{"compound": "Ta₂WVS₈", "space_group": "P3m1, No. 156", "method": "rVV10", "lattice constant a [Å]": 3.292, "lattice constant c [Å]": 24.60}
{"compound": "ScBi2S4Cl", "space_group": "C2/m", "method": "HSE06", "lattice constant a [Å]": 12.66, "b-axis length [Å]": 3.814, "lattice constant c [Å]": 9.534, "volumetric mass density [g/cm³]": 5.227, "mean nearest-neighbour distance [Å]": 2.665, "conventional unit cell angle β [deg]": 120.1}
{"compound": "Cd₂ZnSSe₂", "space_group": "Pm, No. 6", "method": "r²SCAN", "lattice constant a [Å]": 7.221, "b-axis length [Å]": 4.128, "lattice constant c [Å]": 10.22}
{"compound": "RuCo₅Cu₂", "space_group": "P6̄m2, No. 187", "system": "point defect Ni_Cu, 25% Ni", "method": "PBEsol", "lattice constant a [Å]": 2.507, "lattice constant c [Å]": 16.25, "mean dopant–neighbour distance over the 12 closest atoms [Å]": 2.504, "ΔV_atom/V_atom [%]": -0.687}